First-principles data

Compound & Space group & Case & Method & Remark & Result \\
\hline
In₂N₃Sc & No. 71 & indium-site mercury, sublattice concentration 1/10 & HSE06 & - & computed widest gap in the density of states around EF 1.361 eV; computed HOMO-LUMO gap 0.000 eV \\
CoMgO₆Y₂ & No. 148 & - & r2SCAN & - & volume 10.6 Å³ per atom \\
Ir5Co4 & I4/mmm & (100) surface, 7.8 Å film & r2SCAN & not the ground state & average DOS within approximately ±0.2 eV of the Fermi level 1.054 states/eV per atom; spin polarization P close to the Fermi level -8.01 %; largest atomic spin magnetic moment 2.152 μB \\
GeSi5 & Pmn21 & (100) surface, 7.7 Å film, hydrogen-capped & r2SCAN & - & excess energy per unit surface area vs. the bulk and free H₂ molecules 0.177 J m-2 \\
MoTa₂W₂ & No. 166 & - & EAM (force field) & - & GH 109.7 GPa; isotropic Young's modulus in the Voigt–Reuss–Hill (VRH) scheme 287.0 GPa; elastic stiffness constant C11 402.4 GPa; elastic stiffness constant C12 179.3 GPa; elastic stiffness constant C13 169.1 GPa; elastic stiffness constant C33 406.1 GPa \\
Ba₃Cu₄P₄ & No. 164 & neutral missing phosphorus atom (4-fold site), pure-element reservoirs, 33-atom supercell & HSE06 & doubtful: it includes the strain energy of another functional's geometry & ΔEf -0.40 eV \\
In2PSb & P21/m & (010) surface, 11.0 Å film & WC & - & average DOS within approximately ±0.2 eV of the Fermi level 0.416 states/eV per atom \\
PtSn₆Sr₂ & No. 164 & - & r2SCAN & - & volume 27.0 Å³ per atom \\
Cu₆GeSe₈Ti & No. 119 & neutral copper-on-selenium antisite (next to 3 Cu and 1 Ge), 32-atom supercell & LDA & - & average DOS within approximately ±0.4 eV of the Fermi level 0.500 states/eV per atom \\
CGeTi₂ MAX phase & - & - & PBEsol & - & average DOS within approximately ±0.4 eV of the Fermi level 0.407 states/eV per atom \\
Rh2CuGe & Fm-3m & neutral N interstitial, 32-atom cell & OFR2 & - & average DOS within approximately ±0.4 eV of the Fermi level 0.424 states/eV per atom \\
HfNTa & No. 129 & (100) surface plane, 6.5 Å thick layer & HSE06 & doubtful: it includes the strain energy of another functional's geometry & surface energy per unit area 2.68 J m-2 \\